Simulation summary

Within DFT-PBEsol, Pb2SnS3 (Imm2, orthorhombic) is found to have a cell volume per atom of 25.1 Å³/atom.

Hf3Nb5Ru4 (I4/mmm, tetragonal) was studied in DFT (LDA) (remark: doubtful: it includes the strain energy of another functional's geometry), where its formation enthalpy equals -0.23 eV per atom.

TiCu4Al3 (P4/mmm, tetragonal) was studied in PET-OMat-S (machine-learned potential), where its frequency of the lowest Γ-point optical mode (negative values denote imaginary frequencies) equals 93.10 cm-1.

WAl (P4/nmm) (on the lattice of WSi) was studied in DFT (LDA), where its frequency of the lowest Γ-point optical mode (negative values denote imaginary frequencies) equals 181.0 cm-1.

HfWZn4 (F-43m, cubic) was studied in DFT-r2SCAN, where its cell volume per atom equals 14.7 Å³/atom.

Within SevenNet-0 (machine-learned potential), Zr4TiVN6 (P3m1) is found to have a C44 of 96.26 GPa, a Poisson's ratio (Voigt–Reuss–Hill average) of 0.356, a longitudinal wave velocity of the polycrystalline aggregate of 7.375 km/s, a speed of sound (shear waves, polycrystal) of 3.491 km/s and a Debye temperature from elastic wave velocities of 520.5 K.

Within DFT-r2SCAN, HfGe2 (Cmcm, orthorhombic) (-1.5% biaxial strain in the (010) plane) is found to have a density of states N(E) averaged over approximately EF ± 0.2 eV of 0.289 states/eV per atom, a total energy per atom referenced to zero strain of 6.478 meV per atom and a mean biaxial stress (tension positive) of -3.938 GPa.

Within mBJ, ordered Sc0.5In0.5N (R-3m, rhombohedral) is found to have an electron effective mass of 0.87 m0.

PtAu (P4/nmm, tetragonal) was studied in WC (remark: doubtful: it includes the strain energy of another functional's geometry), where its formation enthalpy equals 0.03 eV per atom.

Within GFN1-xTB (tight binding), CdGa2O4 (P-42m, tetragonal) is found to have a Hill shear modulus of 19.12 GPa, a Hill-averaged Young's modulus of 49.61 GPa, a C11 of 85.09 GPa, a C12 of 47.31 GPa, a C13 of 25.97 GPa and a C33 of 39.64 GPa.

Within DFT-HSE06, Sc3InO (Pmmm, orthorhombic) is found to have a calculated electronic band gap of 0.00 eV.

Ba3Ga2O6 (I4/mmm, tetragonal) was studied in DFT-HSE06, where its calculated smallest valence-to-conduction band gap at the same k-point equals 2.950 eV.

Within DFT-r2SCAN, Ti3MoCu2 (P-3m1) is found to have a cell volume per atom of 14.7 Å³/atom.

ordered Hf0.25Zr0.25Ti0.5TaGe (Amm2, orthorhombic) (at 16 GPa) was studied in DFT-PBEsol, where its cell volume per atom equals 16.0 Å³/atom.

ScAlN2 (I41/amd) (at 4 GPa) was studied in DFT-r2SCAN (remark: without LO-TO splitting), where its top zone-centre optical mode equals 666 cm-1.

Within PET-OMAD-S (machine-learned potential), ordered Zn0.5Cd0.5SnP1.5Sb0.5 (P1, triclinic) is found to have a cell volume per atom of 25.5 Å³/atom.

SrAl2C2 (P-3m1, trigonal) was studied in DFT-PBEsol, where its electron effective mass equals 0.34 m0.

Ru2CoNi2 (C2/m, monoclinic) was studied in rVV10, where its calculated electronic band gap equals 0.00 eV.

Within HISS, Zr2NbN3 (Immm) is found to have a density of states N(E) averaged over approximately EF ± 0.2 eV of 0.256 states/eV per atom.

Within HSE06+BSE, ZrSnO4 (I41/amd, tetragonal) is found to have a real part of the complex refractive index at 589 nm with excitonic effects of 2.184.

Within DFT-PBEsol, ordered Mg0.25Cd0.75S (P-43m, cubic) (-2.4% biaxial strain in the (001) plane) is found to have a cell volume per atom of 23.8 Å³/atom.

NaIrSSe (R3m) was studied in DFT-HSE06, where its formation enthalpy equals -0.60 eV per atom.

AgIn2 (Fm-3m, cubic) was studied in HISS, where its frequency of the lowest Γ-point optical mode (negative values denote imaginary frequencies) equals 99.92 cm-1.

Within DFT-PBEsol, InAl2N3 (I-4m2, tetragonal) (-3% uniaxial strain along [110]) (remark: without LO-TO splitting) is found to have a top zone-centre optical mode of 728 cm-1.